Computed values

Within HSE06 ΔSCF on r²SCAN+rVV10 geometries, a surface In atom (bonded to 5 O; 1.5 Å below the adsorbate-free surface's top heavy atom) beside reacted Hf(NEtMe)4 (turned into C12H33HfN4 (with H from the slab, on O)) on (111) facet of In2O3 in the bixbyite structure, hydroxylated to 3.4 bridging OH per nm² (coverage 0.56 × 10¹⁴ cm⁻²) (remark: its lab check passed, but had no case like this; its calibration, in a metal, may not carry over; other products may be lower; less sure, as electrons probably drifted into a level that the hole pulls down) is found to have an In 3d5/2 core-level binding energy (CLBE, from the surface's pre-adsorption vacuum level, aligned to one measured peak) of 448.76 eV.